Calculated properties

| formula | space group | system | functional | remark | result |
|---|---|---|---|---|---|
| HgSe2Zn | C2/m, #12 | - | r2SCAN+D3(BJ) | - | density of states within about 0.2 eV of the Fermi level 0.345 states/eV per atom; energy relative to the P-3m1 structure 58.24 meV/atom |
| In2Ag3Sn2 | C2/m | - | DFT (LDA) | - | density of states within about 0.2 eV of the Fermi level 0.353 states/eV per atom |
| PtSeTe | P3m1, #156 | at 1.5 GPa | PBE+D3(BJ) | - | density of states within about 0.2 eV of the Fermi level 0.337 states/eV per atom; mean Fermi velocity 5.299 10⁵ m/s |
| TiV | Cmmm, #65 | - | DFT-PBE | - | density of states within about 0.2 eV of the Fermi level 2.078 states/eV per atom; mean Fermi velocity 2.945 10⁵ m/s; energy relative to the P-6m2 structure -81.00 meV/atom |
| MoReS2Se2 | Cm, #8 | biaxially strained by +0.8% in the (100) plane | PBE+D3(BJ) | - | density of states within about 0.2 eV of the Fermi level 0.443 states/eV per atom; energy relative to the unstrained cell 1.272 meV/atom; mean in-plane stress, positive in tension 1.387 GPa |
| NZr | P63/mmc, #194 | biaxially strained by -0.8% in the (0001) plane | DFT-PBEsol | - | density of states within about 0.2 eV of the Fermi level 0.271 states/eV per atom; energy relative to the unstrained cell 3.048 meV/atom; mean in-plane stress, positive in tension -4.819 GPa |
| HfZrSe2Te2 | - | sheet, -1% uniaxial strain along a shortest lattice vector | DFT-PBE | - | density of states within about 0.2 eV of the Fermi level 0.167 states/eV per atom; energy relative to the unstrained cell 0.748 meV/atom; uniaxial stress, positive in tension -0.493 N/m |
| In4NAs3 | R3m | - | DFT-PBE | - | density of states within about 0.2 eV of the Fermi level 0.097 states/eV per atom |
| AlCuPt2 | P4/mmm, #123 | - | DFT (LDA) | - | density of states within about 0.2 eV of the Fermi level 0.182 states/eV per atom; mean Fermi velocity 6.092 10⁵ m/s |
| RhRuTi2 | P4/mmm, #123 | - | PW91 | - | density of states within about 0.2 eV of the Fermi level 0.786 states/eV per atom; mean Fermi velocity 3.846 10⁵ m/s |
| A15 Mo3Ge | Pm-3n | - | DFT (LDA) | - | density of states within about 0.2 eV of the Fermi level 0.514 states/eV per atom |
| Ti3Cu2Al2 | I4mm | -1.5% biaxial strain in the (001) plane | DFT-PBEsol | - | density of states within about 0.2 eV of the Fermi level 0.717 states/eV per atom; energy relative to the unstrained cell 3.192 meV/atom; mean in-plane stress, positive in tension -2.139 GPa |
| YCoGe5 | P4/mmm | - | DFT (LDA) | - | density of states within about 0.2 eV of the Fermi level 0.599 states/eV per atom |
| EuN2Sn | P3m1, #156 | biaxially strained by -3% in the (10-10) plane, cell otherwise fixed | DFT-PBE | - | density of states within about 0.2 eV of the Fermi level 1.022 states/eV per atom; mean Fermi velocity 0.924 10⁵ m/s; spin polarisation near the Fermi level 87.25 %; largest spin moment on one atom 6.319 μB; energy relative to the unstrained cell 21.09 meV/atom; mean in-plane stress, positive in tension -6.354 GPa |
| TlBiMo2O6 | Pmm2 | -3% biaxial strain in the (100) plane | r2SCAN+rVV10 | - | density of states within about 0.2 eV of the Fermi level 0.267 states/eV per atom; mean in-plane stress, positive in tension -13.61 GPa |
| PtSi2Zr | Pmn21, #31 | biaxially strained by +1.5% in the (001) plane | DFT-PBEsol | - | density of states within about 0.2 eV of the Fermi level 0.273 states/eV per atom; energy relative to the unstrained cell 6.224 meV/atom; mean in-plane stress, positive in tension 4.255 GPa |
| CuF4Mn | Cmmm, #65 | - | RPBE | - | density of states within about 0.2 eV of the Fermi level 0.448 states/eV per atom; spin polarisation near the Fermi level 100 %; largest spin moment on one atom 3.708 μB |
| Hg2La | P6/mmm, #191 | - | DFT (LDA) | - | density of states within about 0.2 eV of the Fermi level 0.673 states/eV per atom |
| TiSn | P63mc | - | DFT-PBE | - | density of states within about 0.2 eV of the Fermi level 0.981 states/eV per atom; spin polarisation near the Fermi level -0.05 %; largest spin moment on one atom 0.779 μB |
| Hf2CSi | R-3m | on the lattice of Nb2CSi | LAK | - | density of states within about 0.2 eV of the Fermi level 0.287 states/eV per atom; mean Fermi velocity 6.470 10⁵ m/s |
| AgIn | P-6m2 | - | DFT-PBE | - | density of states within about 0.2 eV of the Fermi level 0.313 states/eV per atom; mean Fermi velocity 11.09 10⁵ m/s |
| hcp Li | P63/mmc, #194 | shear strain of +3.6% between the [11-20] and [1-100] directions | DFT-PBEsol | - | density of states within about 0.2 eV of the Fermi level 0.487 states/eV per atom; mean Fermi velocity 7.634 10⁵ m/s |
| AlMg6Sn | P-6m2, #187 | biaxially strained by +2.25% in the (11-20) plane | DFT (r2SCAN) | - | density of states within about 0.2 eV of the Fermi level 0.344 states/eV per atom; energy relative to the unstrained cell 5.735 meV/atom; mean in-plane stress, positive in tension 1.819 GPa |
| AsGa | - | atomically thin sheet | PBE+D3(BJ) | doubtful | density of states within about 0.2 eV of the Fermi level 0.104 states/eV per atom |